cobalt platinum silicide (CoPtSi2) (space group Pmc2_1) / MS2 / density of states within about 0.4 eV of the Fermi level 0.196 states/eV per atom
cesium silver indium bromide (space group I4/mmm), neutral H at an interstitial site, 30-atom supercell, referenced to the pure elements / PET-MAD-S 1.6+D3(BJ) (machine-learned potential) / defect formation energy 1.40 eV
WMo4 (space group Fmmm), (010) surface, 8.9 Å film / DFT-PBE (remark: doubtful: it includes the strain energy of another functional's geometry) / surface energy 2.89 J/m²
indium gallium aluminum antimonide (InGa2Al2Sb5) (space group Cm), neutral Sb vacancy (next to 1 Al and 3 In), 30 atoms/cell / DFT-PBE / mean outward shift of the defect site's first shell of neighbours -0.405 Å / largest shift of a host atom 0.605 Å
SnBiSbTe4 (space group R3m) / rev-vdW-DF2 / lattice constant a 4.404 Å / lattice constant c 41.73 Å / density 6.821 g/cm³ / mean distance to the nearest neighbour 3.103 Å / mean spacing of the layers 13.91 Å
Mg-Ag compound MgAg2 (space group Immm), (001) facet, film 8.8 angstroms in thickness / DFT-r2SCAN / work function 4.13 eV
wurtzite gallium(III) phosphide(10-10) slab, film 10.0 angstroms in thickness / DFT-PBEsol / electron affinity 3.89 eV [lab value: GaP (cubic, F-43m): electron affinity 4 eV]
rutile (titania), (100) facet, film 11.6 angstroms in thickness / Buckingham (force field) / surface energy 2.10 J/m² [lab value: TiO2 (rutile, P42/mnm): mean surface energy 2.2 J/m² (anhydrous surface)]
Ni2GeSi (space group Pmc21) / DFT-PBEsol / lattice constant a 3.387 Å / lattice constant b 5.641 Å / lattice constant c 5.223 Å / density 7.258 g/cm³ / mean distance to the nearest neighbour 2.292 Å / shortest distance between two atoms 2.268 Å
InAlCTe (space group R3m) / revTPSS / calculated band gap 0.46 eV
palladium selenide (Pd4Se) (space group P-42_1c) / DFT-PBEsol / density of states within about 0.2 eV of the Fermi level 0.457 states/eV per atom
Li15Si4 (space group I-43d), neutral Li vacancy (12-fold site), 38-atom cell / DFT-PBE (remark: doubtful) / density of states within about 0.4 eV of the Fermi level 0.313 states/eV per atom
Si5CGe4(11-20) slab (space group R3m), film 3.8 angstroms in thickness / DFT-PBEsol / calculated smallest direct gap 0.666 eV
Ga3PAsSb (space group P3m1), neutral As vacancy, 24-atom supercell, referenced to the pure elements / DFT-PBE / defect formation energy 2.63 eV
GeSi2N4 (space group P21/m), (010) surface, 7.4 Å film / DFT-r2SCAN / calculated band gap 1.40 eV
zirconium titanium indium carbide (ZrTiInC) (space group P-6m2) / PET-OMat-S (machine-learned potential) / elastic constant C44 65.19 GPa
TaNb2N3 (space group R32), (10-10) surface, 7.3 Å film / DFT-PBEsol / work function 4.16 eV
tellurium, (100)-cut slab, around 11 Å in thickness / DFT-PBEsol (remark: doubtful) / density of states within about 0.2 eV of the Fermi level 0.510 states/eV per atom
CdZnCl4 (space group C2/m), sheet, 1 layer / PBE+D3 (remark: doubtful: it includes the strain energy of another functional's geometry) / energy of formation -1.13 eV per atom
TiPtSi2 (space group Pmn21), (100) surface, 8.1 Å film / DFT-PBEsol / density of states within about 0.2 eV of the Fermi level 0.479 states/eV per atom
titanium cobalt palladium germanide (Ti3CoPd2Ge3) (space group Amm2) / DFT-r2SCAN / density of states within about 0.2 eV of the Fermi level 0.702 states/eV per atom
Ga-Al compound GaAl3 (space group P2_1/m), (100) facet, film 6.6 angstroms in thickness / DFT-PBE / work function 4.21 eV
AlB2-type ScB2 (space group P6/mmm), (11-20) surface, 10.9 Å film / DFT-PBEsol / surface energy 3.24 J/m²
scandium tantalate(010) slab (space group P-1), film 5.1 angstroms in thickness / DFT-PBEsol / electron affinity 1.22 eV
lanthanum ruthenium silicide (LaRu3Si2) (space group P6/mmm), Ba on the La site, 1 in every 6 substituted / DFT-PBEsol (remark: doubtful) / substitution energy 2.24 eV
C15 HfZn2 (space group Fd-3m), neutral Zn vacancy, 24-atom cell, Hf-rich / DFT-r2SCAN / defect formation energy 1.56 eV
LiAgMgC2O6 (space group P1) / DFT-PBE (remark: doubtful) / hole mass (harmonic mean over directions) 3.485 m_e
RhAsI (space group P3m1), isolated sheet, layer number N = 1 / PET-OMat-S (machine-learned potential) (remark: doubtful: it includes the strain energy of another functional's geometry) / energy of formation -0.17 eV per atom
Tl4GeSnF12 (space group P-3m1), neutral Cu interstitial, 36-atom cell, from the pure elements / DFT-PBE (remark: doubtful: it includes the strain energy of another functional's geometry) / defect formation energy 4.10 eV
magnesium copper zirconium carbide (MgCu2ZrC2) (space group P4/mmm), neutral C vacancy, 24 atoms/cell / DFT-PBE / largest shift of a host atom 0.101 Å
MgGa2GeN4 (space group I-4), Zn on the Ga site (site 2 of 2), 1 in every 10 substituted / DFT-r2SCAN / substitution energy 2.56 eV
scandium indium aluminum nitride (ScInAl2N4) (space group I-4), Pb on the In site, doped at 1 in 4, biaxially strained by -1% in the (001) plane / mBJ (remark: doubtful: the moment doesn't fit the electron count, so bands are partly filled on this k-mesh) / net spin moment of the cell 0.778 μB / largest spin moment on one atom 0.139 μB